DD-PBE0 on HSE06 geometries predicts that interstitial Ta in 4H-SiC (P63mc) (4H polytype, charge 0, spin 1/2, about C3v symmetry, nucleus: C with 4 Si at 1.86 to 1.88 Å, 3.72 Å from the atom with the most spin, mean of 3 alike) has an isotropic ¹³C hyperfine coupling constant of 9.80 MHz, a ¹³C anisotropic hyperfine parameter b (A∥ = a + 2b) of 0.57 MHz and a net unpaired spin inside the atomic Voronoi polyhedron of 0.006 electrons.